Computed values

Experiment gives Fe on InP a Schottky barrier for electrons of 0.55 eV ((110) face, 300 K, n-type, chemically etched surface, I-V). At the r2SCAN with HSE06 band edges level, Fe on InP(110) (remark: this method failed a lab check: a barrier's change between two contacts on one III–V crystal; this method failed a lab check: a barrier's change between two nitrides or other such compounds on Si or Ge) shows a Schottky barrier height for electrons of 0.29 eV and a Schottky barrier height for holes of 1.04 eV. At the r2SCAN with HSE06 band edges level, the Ti$_{3}$Rh$_{5}$/Ge (111) interface (remark: this method failed its lab check) shows a Schottky barrier height for electrons of 0.65 eV and a Schottky barrier height for holes of 0.00 eV. At the r2SCAN+rVV10 with HSE06 band edges level, a CuAl (001)/FeAs$_{2}$ (101) Schottky contact (remark: this method failed a lab check: a barrier's change between two metals on one substrate) shows a Schottky barrier height for electrons of 0.81 eV and a Schottky barrier height for holes of 0.51 eV. At the r2SCAN with HSE06 band edges level, the Ru$_{2}$Si/AlP (001) interface (remark: this method failed a lab check: a barrier's change between two contacts on one III–V crystal; this method failed a lab check: a barrier's change between two nitrides or other such compounds on Si or Ge) shows a Schottky barrier height for electrons of 0.70 eV and a Schottky barrier height for holes of 1.56 eV. At the r2SCAN with HSE06 band edges level, the ErZn$_{12}$/Cd$_{2}$SeTe (110) interface (remark: this method failed its lab check; 4f levels left out) shows a Schottky barrier height for electrons of -0.16 eV and a Schottky barrier height for holes of 1.26 eV. At the r2SCAN with HSE06 band edges level, the ZrSi$_{2}$/InAlP$_{2}$ (110) interface (remark: this method failed a lab check: a barrier's change between two contacts on one III–V crystal; this method failed a lab check: a barrier's change between two nitrides or other such compounds on Si or Ge) shows a Schottky barrier height for electrons of 0.92 eV and a Schottky barrier height for holes of 1.31 eV. According to r2SCAN+rVV10 with HSE06 band edges, monolayer ZrS2 on 1T-TaS2 (remark: this method failed a lab check: a barrier's change between two contacts, against spectra) has a Schottky barrier height for electrons of 0.316 eV and a Schottky barrier height for holes of 1.67 eV. At the r2SCAN+rVV10 with HSE06 band edges level, I41/amd Mo2N(101) on P63/mmc GaSe(0001) (remark: this method failed a lab check: a barrier's change between two metals on one substrate) shows a Schottky barrier height for electrons of 1.48 eV and a Schottky barrier height for holes of 0.31 eV.